First-principles data

LAK on r2SCAN geometries run on a-GaZnO (Ga:Zn = 1:1), O atom (bonded to 2 Ga and 1 Zn; 2.80 Å from the defect) at an O vacancy (charge +2; the missing O was bonded to 3 Ga; nearest metals Ga at 1.8 Å, Ga at 2.2 Å, Ga at 2.5 Å, Zn at 2.9 Å and Zn at 3.8 Å) (remark: such values missed their lab check; a learned potential made the glass; includes a lasting rearrangement of the glass) finished: C_Q(¹⁷O) = 3.99 MHz
HSE06 hybrid DFT run on Ge4SeS3 (P-1), Br on Se's site, an ordered alloy (remark: a further charge may be stable; this method missed its lab check) finished: highest stable defect charge state = 1 e, lower end of the stable charge-state range = -1 e
HSE06 hybrid DFT run on alpha-Al2O3, interstitial tantalum, charge 0, spin 1/2, about C1 symmetry, nucleus: Al with 5 O at 1.84 to 2.09 Å, 2.58 Å from the atom with the most spin finished: ²⁷Al quadrupolar coupling constant = -15.3 MHz, ηQ = 0.63, spin density integrated over the atom's Voronoi cell = 0.002 electrons, s contribution to the site's PAW-sphere spin magnetisation = -0.009 electrons, local p-channel spin population (PAW-sphere projection) = -0.003 electrons, d-projected spin magnetization within the atom's PAW sphere = 0.002 electrons
PBEsol on HSE06 geometries run on w-AlN, nitrogen interstitial paired with gallium replacing aluminum, charge q = +1, electron spin 1, symmetry ≈ Cs (remark: such values missed their lab check; not corrected for spin contamination; values under 150 MHz may be the supercell's) finished: ZFS parameter D (spin-spin only) = 15859 MHz, magnitude of the zero-field splitting parameter E (spin-spin contribution only) = 22 MHz
HSE06 hybrid DFT run on monoclinic HfO2, zirconium replacing hafnium paired with silicon replacing hafnium, charge +1, spin 1/2, about C1 symmetry, nucleus: Hf with 7 O at 2.05 to 2.23 Å, 2.18 Å from the atom with the most spin (remark: the isotropic part lacks core polarization) finished: principal component of A(¹⁷⁷Hf) with the smallest absolute value = -8.17 MHz, intermediate-magnitude principal value of the ¹⁷⁷Hf hyperfine tensor = -8.86 MHz, ¹⁷⁷Hf principal hyperfine coupling constant (largest in magnitude) = -9.09 MHz
HSE06 hybrid DFT run on Zn-on-Al substitutional defect near the amorphous Al2O3/amorphous InGa3Zn2O8 heterointerface, within a-Al2O3, 0.2 Å beyond interface 2, first shell of 4 O (remark: one site in one model; a metastable level; involves a charge at which the stack's own anions bond to each other; this method missed its lab check; includes rebonding) finished: offset ΔQ of the potential energy minima in the configuration coordinate diagram, +1/0 = 9.9 amu^½ Å
LAK on r2SCAN geometries run on amorphous multicomponent oxide with In, Ga and Zn cations in a mole ratio of 1:2:1, O atom (bonded to 2 Ga and 1 Zn; 3.39 Å from the defect) at an O vacancy (charge +2; the missing O was bonded to 1 In, 1 Ga and 2 Zn; nearest metals Ga at 2.5 Å, In at 2.6 Å, Zn at 2.6 Å, Zn at 3.4 Å and Ga at 3.5 Å) (remark: such values missed their lab check; a learned potential made the glass) finished: C_Q(¹⁷O) = 5.55 MHz
RPBE on rescaled r2SCAN geometries run on Pt2Al3 (P-3m1), free-standing 3.11 nm thick (0001) film, 30 atomic layers, both faces Al-terminated and cut 0.97 Å above the next Pt layer, 300 K, current along [1-100] (remark: not checked against measurements) finished: width-normalized ballistic conductance = 19.1 G₀/nm, conductance per unit cross-section in the ballistic limit = 0.469 ×10¹⁵ S/m², per-area ballistic conductance ratio (G/A)/(G/A)_bulk = 0.987, conductivity normalised by its bulk value at the same constant τ = 0.919
ωB97X-D3(BJ) run on product complex of the gas-phase protolysis Pt(CH3)3Cp + HI → Pt(CH3)3I + CpH, spin multiplicity 1 finished: Pt-C bond length (bond that breaks during the reaction) = 2.52 Å, bond order (Mayer) of the Pt–C bond broken on going from reactants to products = 0.46, H-I bond length (bond that breaks during the reaction) = 5.35 Å, bond order (Mayer) of the H–I bond broken on going from reactants to products = 0.00, Pt–I separation for the bond created by the reaction = 2.66 Å, Mayer bond order (MBO) of the Pt–I bond created during the reaction = 0.71
r2SCAN meta-GGA run on an extra Ti atom in hydrogenated amorphous silicon carbonitride (SiCN:H) with 21% H, charge +3, mean over cells' lowest sites (remark: this method missed its lab check; the glass is a bond-switching model; the guest binds to a flaw of the glass in some cells) finished: shortest interatomic distance from Ti = 1.92 Å
LAK on r2SCAN geometries run on amorphous multicomponent oxide with In, Ga and Zn cations in a mole ratio of 3:2:1, In atom (with a share of the trapped electrons; neighbours O at 2.21, 2.29, 2.35, 2.39 and 2.44 Å; nearest metal In at 3.02 Å; 3.25 Å from the defect) at an O vacancy holding one H (charge -1; as H on metal; the missing O was bonded to 2 In, 1 Ga and 1 Zn; nearest metals Zn at 1.8 Å, Ga at 2.0 Å, In at 2.2 Å, In at 2.6 Å and In at 3.3 Å) (remark: such values missed their lab check, which had only other elements; a learned potential made the glass; it may ionize in a larger cell; metals trap two of the electrons, and in HSE06 such forms are almost never as stable as charge +1; includes a lasting rearrangement of the glass) finished: quadrupole coupling constant C_Q of ¹¹⁵In = -247 MHz, asymmetry parameter η of the electric field gradient tensor = 0.74
r2SCAN meta-GGA run on AlOs (Pm-3m), argon trapped by the osmium vacancy, Ar with 8 Al and 6 Os neighbors finished: nearest Ar–Al separation = 2.77 Å, nearest Ar–Os separation = 3.06 Å, d(Ar–V_Os) with the vacancy at the nearest ideal Os site = 0.00 Å